Calculations on an ordered alloy formed by replacing 1 out of every 8 In atoms with Mn in InP (F-43m) (charge-neutral In7MnP8 cell with F-43m symmetry, under [111] uniaxial tensile stress, remaining stresses zero) with DFT (r2SCAN) yield a length of the most stretched Mn–P bond at 12.5% tensile strain of 2.654 Å, a length of the most stretched Mn–P bond at 15% tensile strain of 2.740 Å, a length of the most stretched Mn–P bond at 17.5% tensile strain of 2.864 Å, a length of the most stretched Mn–P bond at 20% tensile strain of 2.996 Å and a length of the most stretched Mn–P bond at 22.5% tensile strain of 3.295 Å.